According to PET-MAD-S 1.6 (machine-learned potential), ZrSi3C4 [P-4m2] (remark: doubtful: the cell is unstable against strain in DFT) has an arithmetic mean of the Voigt and Reuss shear moduli of 94.01 GPa, an isotropic Young's modulus in the Voigt–Reuss–Hill (VRH) scheme of 242.4 GPa, an elastic constant C$_{11}$ of 414.3 GPa, an elastic constant C$_{12}$ of 21.79 GPa, an elastic constant C$_{13}$ of 130.5 GPa and an elastic constant C$_{33}$ of 333.7 GPa.

At the HSE06 level, trigonal Br$_{6}$CsMgSb [P312] (at a pressure of 1.5 GPa) shows a lowest optical-branch frequency at the BZ center (negative for an imaginary mode) of 10.33 cm-1.

According to PBEsol, rhombohedral Ir$_{2}$SrZn [R$\bar{3}$m] (remark: doubtful: two programs disagree under PBEsol) has a direction-averaged Drude plasma frequency of 2.506 eV and a ρ$_{0λ}$ along c of 199.8 10⁻¹⁶ Ω m².

At the LDA level, hexagonal STa [P6$_{3}$/mmc] shows a V/N of 14.8 Å3/atom.

At the TM level, cubic InPd [Pm$\bar{3}$m] ((111) in-plane biaxial strain of +1%) shows a calculated energy gap of 0.00 eV. As measured, unstrained InPd (B2, Pm-3m) has a band gap of 0 eV (a metal, no gap).

At the HSE06 level, hexagonal PPdY [P6$_{3}$/mmc] shows a V/N of 18.6 Å3/atom.

According to HISS, cubic ordered ScAl$_{0.5}$In$_{0.5}$ [Fm$\bar{3}$m] (remark: without LO-TO splitting) has a highest Γ-point phonon frequency of 255 cm-1.

At the PBEsol level, BeO [P42/mnm] (-1.2% biaxial strain in the (001) plane) shows a strain energy E$_{s}$ of 2.972 meV atom⁻¹ and a half-trace of the in-plane stress tensor (compression negative) of -4.962 GPa.

According to r²SCAN+SOC, rhombohedral BaCuIr$_{2}$ [R3m] (-3.6% (0001) biaxial strain, out-of-plane dimension fixed) has a mean density of states in a window of roughly ±0.2 eV centred on E$_{F}$ of 0.909 states/eV per atom, a Fermi velocity averaged over the Fermi surface of 2.809 10⁵ m/s, a strain energy E$_{s}$ of 74.38 meV atom⁻¹ and a half-trace of the in-plane stress tensor (compression negative) of -15.65 GPa.

According to HSE06, β-NNb$_{2}$ has a lowest optical-branch frequency at the BZ center (negative for an imaginary mode) of 160.2 cm-1.

At the r2SCAN level, L12 HfPt$_{3}$ [Pm$\bar{3}$m] ((001) in-plane biaxial strain of -2.25%) shows a mass per unit volume of 20.19 g cm⁻³, a mean nearest-neighbour distance of 2.770 Å, a shortest center-to-vertex distance in the Hf coordination polyhedron of 2.770 Å, a longest center-to-vertex distance in the Hf coordination polyhedron of 2.833 Å and an out-of-plane strain normal to (001) of 2.188 %.

According to PBEsol, monoclinic BiNa$_{2}$SeTe$_{3}$Y [Pm] ((010) in-plane biaxial strain of -2%) has a lowest optical-branch frequency at the BZ center (negative for an imaginary mode) of 37.97 cm-1, an orientationally averaged electronic relative permittivity ε$_{r}$,∞ of 9.763 and an orientationally averaged refractive index in the long-wavelength limit of 3.124.

According to LAK, hexagonal HfMgPd$_{2}$ [P6$_{3}$/mmc] has a V/N of 18.3 Å3/atom.

At the r2SCAN level, orthorhombic B$_{2}$NP [Pmc2$_{1}$] (+3.6% (001) biaxial strain, out-of-plane dimension fixed) shows a strain energy E$_{s}$ of 40.72 meV atom⁻¹ and a half-trace of the in-plane stress tensor (compression negative) of 19.57 GPa.

According to MACE-MPA-0 (machine-learned potential), tetragonal As$_{4}$CdGa$_{2}$Si [I$\bar{4}$2m] has an elastic constant C$_{44}$ of 36.65 GPa, a Voigt-Reuss-Hill Poisson ratio ν$_{VRH}$ of 0.318, a longitudinal wave speed c$_{L}$ in a polycrystal of 4.443 km s⁻¹, a transverse elastic wave velocity in the polycrystal of 2.296 km s⁻¹ and a θ$_{D}$ from the mean sound velocity of 264.1 K.

At the PBEsol level, orthorhombic CoPdRuW [Pmmm] shows a formation energy per atom of 0.02 eV/atom.

At the HSE12 level, monoclinic ordered Sr$_{2.5}$Ca$_{0.5}$Ag$_{2}$Zn [C2/m] shows a calculated energy gap of 0.00 eV.

At the HSE06 level, Hg4S2SeTe [P-4m2] shows a formation energy per atom of -0.25 eV/atom.

At the PBEsol level, orthorhombic Se$_{2}$Ti [Pbcn] shows a mean density of states in a window of roughly ±0.4 eV centred on E$_{F}$ of 0.417 states/eV per atom.

According to PBEsol, trigonal Fe$_{5}$Sn [P$\bar{3}$m1] has a lowest optical-branch frequency at the BZ center (negative for an imaginary mode) of 149.0 cm-1.

At the r2SCAN level, ScZrRh6 [P4/mmm] shows a formation energy per atom of -0.70 eV/atom.

At the r²SCAN+rVV10 level, tetragonal Al$_{2}$ZnZr$_{2}$ [I4/mmm] shows a mean density of states in a window of roughly ±0.2 eV centred on E$_{F}$ of 0.755 states/eV per atom.

According to MACE-MPA-0 (machine-learned potential), Co2AuSi2 [P4/mbm] has an arithmetic mean of the Voigt and Reuss shear moduli of 24.90 GPa, an isotropic Young's modulus in the Voigt–Reuss–Hill (VRH) scheme of 71.67 GPa, an elastic constant C$_{11}$ of 223.8 GPa, an elastic constant C$_{12}$ of 217.2 GPa, an elastic constant C$_{13}$ of 129.7 GPa and an elastic constant C$_{33}$ of 364.2 GPa.

At the BEEF-vdW level, triclinic Al$_{2}$O$_{3}$S$_{5}$W$_{2}$ [P1] shows a mean density of states in a window of roughly ±0.4 eV centred on E$_{F}$ of 0.310 states/eV per atom.

According to HSE06, In2Se [P-3m1] (-1% biaxial strain in the (11-20) plane) has a lowest optical-branch frequency at the BZ center (negative for an imaginary mode) of 77.33 cm-1.

According to mBEEF, tetragonal CsRbSe [P4$_{2}$/mmc] has a V/N of 48.1 Å3/atom.

At the PET-MAD-S 1.6 (machine-learned potential) level, ScGa2AlN4 [Cmmm] shows an arithmetic mean of the Voigt and Reuss shear moduli of 162.8 GPa, an isotropic Young's modulus in the Voigt–Reuss–Hill (VRH) scheme of 399.5 GPa, a Voigt-Reuss-Hill Poisson ratio ν$_{VRH}$ of 0.227, a longitudinal wave speed c$_{L}$ in a polycrystal of 8.908 km s⁻¹, a transverse elastic wave velocity in the polycrystal of 5.293 km s⁻¹ and a θ$_{D}$ from the mean sound velocity of 822.4 K.

At the PBEsol level, tetragonal ordered Sc$_{0.25}$In$_{0.25}$Al$_{0.5}$N [P$\bar{4}$m2] (at a pressure of 15 GPa) (remark: without LO-TO splitting) shows a highest Γ-point phonon frequency of 795 cm-1.

According to LDA, tetragonal Co$_{2}$IrSi$_{3}$ [P4/mmm] has a mean density of states in a window of roughly ±0.2 eV centred on E$_{F}$ of 0.658 states/eV per atom.

According to LDA, rhombohedral AlFe$_{2}$Ni$_{2}$ [R$\bar{3}$m] (remark: doubtful: it includes the strain energy of another functional's geometry) has a formation energy per atom of -0.20 eV/atom.

At the r2SCAN level, tetragonal La$_{2}$MgNPt [P4/mmm] shows a mass per unit volume of 7.909 g cm⁻³, a mean nearest-neighbour distance of 2.501 Å, a unit-cell parameter a of 5.102 Å, a unit cell dimension c of 4.123 Å and a mean Mg-site bond distance (CN = 2) of 2.062 Å.

According to r2SCAN, tetragonal EuGe$_{2}$Ir$_{2}$ [I4/mmm] has a V/N of 18.4 Å3/atom.